* Zr2SnH (I4/mcm): r²SCAN density 7.14 g/cm^3, formation energy ΔE<sub>cp</sub> relative to the most competing phases 7 meV per atom, energy of cohesion 4.87 eV/atom, electronic DOS g(E<sub>F</sub>) 0.43 per eV per atom
* RhH (Fm-3m): r²SCAN density 10.63 g/cm^3, formation energy ΔE<sub>cp</sub> relative to the most competing phases 68 meV per atom, energy of cohesion 3.84 eV/atom, electronic DOS g(E<sub>F</sub>) 0.50 per eV per atom
* Li<sub>4</sub>BaCd (Cmcm): r²SCAN density 2.81 g/cm^3, formation energy ΔE<sub>cp</sub> relative to the most competing phases 19 meV per atom, energy of cohesion 1.68 eV/atom, electronic DOS g(E<sub>F</sub>) 0.64 per eV per atom
* Li<sub>2</sub>CN<sub>2</sub> (I4/mmm): r2SCAN+rVV10 density 1.56 g/cm^3, formation energy ΔE<sub>cp</sub> relative to the most competing phases -354 meV per atom, energy of cohesion 4.89 eV/atom [measured: density = 1.51 g/cm³ (tetragonal)]
* Ti<sub>3</sub>W<sub>2</sub>NiSi<sub>3</sub> (Amm2): r²SCAN density 8.42 g/cm^3, formation energy ΔE<sub>cp</sub> relative to the most competing phases 9 meV per atom, energy of cohesion 6.07 eV/atom, electronic DOS g(E<sub>F</sub>) 0.35 per eV per atom
* Hg<sub>3</sub>Te<sub>2</sub>Br<sub>2</sub> (I2<sub>1</sub>3): r2SCAN+rVV10 density 7.69 g/cm^3, formation energy ΔE<sub>cp</sub> relative to the most competing phases -57 meV per atom, energy of cohesion 1.87 eV/atom [measured: density = 7.59 g/cm³ (cubic, calculated from X-ray cell)]
* RbTiO<sub>2</sub>(OH) (Pm): r²SCAN density 3.60 g/cm^3, formation energy ΔE<sub>cp</sub> relative to the most competing phases 47 meV per atom, energy of cohesion 5.12 eV/atom
* Ir3Si (I4/mcm): r²SCAN density 18.31 g/cm^3, formation energy ΔE<sub>cp</sub> relative to the most competing phases 29 meV per atom, energy of cohesion 6.91 eV/atom, electronic DOS g(E<sub>F</sub>) 0.58 per eV per atom [measured: density = 18.52 g/cm³ (SeTl type)]